Q: What does r2SCAN give for Bi2Zr6O15 [Pc, monoclinic]?
A: The formation energy is -3.17 eV per atom.